DFT results

crystal; symmetry; method; remark; result
BaNb2O6; Pmma; a search for surface states (r2SCAN); "may differ on a face or cut of like energy; the crystal distorts in a learned potential"; "theoretical extent of unoccupied surface states into the band gap 0.00 eV; theoretical extension of filled surface states into the gap from the valence band edge 0.00 eV; theoretical part of the energy gap E_g taken up by surface states 0.00 eV"
ZnAl2P2S; Cmc21; HSEsol; -; V/N 19.9 Å³ per atom